With mBEEF, we obtain for V substituting for Sn in NiAs-type SnCu (P63/mmc) (1 in 16) (remark: doubtful: it includes the strain energy of another functional's geometry) a ΔE_sub of 1.2 eV.
With HSEsol, we obtain for a two-dimensional (2D) nanosheet of ReS4W (Pmmn, #59) (3-layer) an average DOS within approximately ±0.2 eV of the Fermi level of 0.353 states/eV per atom.
Calculations on HfO8SiTi2 (Imm2, #44) with LDA (remark: doubtful: it includes the strain energy of another functional's geometry) yield a ΔHf of -3.3 eV/atom.
Calculations on Se_{B} (site 4 of 4) in B4CrW3 (P1, #1) (1-in-16 replacement) with r²SCAN yield a ΔE_sub of 5.2 eV.
Calculations on ordered AlP0.5As0.5 (I-42d, #122) with r²SCAN yield a ΔHf of -0.7 eV/atom.
Calculations on ordered W0.75Mo0.25C (Imm2, #44) with r²SCAN yield an average DOS within approximately ±0.2 eV of the Fermi level of 0.150 states/eV per atom.
With r²SCAN, we obtain for Au16Fe2Ti9 (C2/m, #12) (large pair separation) an average DOS within approximately ±0.4 eV of the Fermi level of 0.425 states/eV per atom.
Calculations on Al3Fe4 (I4/mmm, #139) with r²SCAN-L yield a magnetic moment of 1.2 μB per atom.
With SCAN, we obtain for HgTe3Zn2(010) (Imm2, #44) (film thickness 19.7 Å) a conduction band minimum below the vacuum level of 4.2 eV.
With SevenNet-0 (machine-learned potential), we obtain for the (100) surface of Nb2RhCo2 (P4/mbm) (13.5 Å film) a surface formation energy of 2.0 J/m².
With OFR2, we obtain for La7Mg (Fm-3m, #225) an average DOS within approximately ±0.4 eV of the Fermi level of 1.390 states/eV per atom.
Calculations on BiO3V(100) (Pnma, #62) (film thickness 11.2 Å) with PET-OMat-S (machine-learned potential) yield a surface formation energy of 0.8 J/m².
With HSE06, we obtain for Ni3TiZn2(10-10) (P-3m1, #164) (film thickness 7.1 Å) a theoretical band-gap energy of 0.0 eV.
With PBEsol+DMFT, we obtain for MoS5Se3Ti2Zr (Cm, #8) a largest lasting magnetic moment of any d shell in the paramagnetic regime of 1.151 Bohr magnetons and an instantaneous d-shell moment (maximum over sites) of 2.060 Bohr magnetons.
Calculations on Ba3LaIn4 (P4/mmm) with MS1 yield an average DOS within approximately ±0.4 eV of the Fermi level of 0.730 states/eV per atom.
With PBEsol, we obtain for Ge4Ni4Pt3 (P3m1, #156) an average DOS within approximately ±0.4 eV of the Fermi level of 0.492 states/eV per atom.